First-principles data

Within DFT (r2SCAN), Ag substituting for Sc at the Σ5 (210)[001] symmetric tilt grain boundary in L12 Al3Sc (2.68 solute atoms per nm²) is found to have a smallest distance between an silver atom and any aluminum atom of 2.57 Å, a smallest distance between an silver atom and any scandium atom of 2.97 Å and an expansion normal to the boundary relative to the clean boundary of -0.02 Å.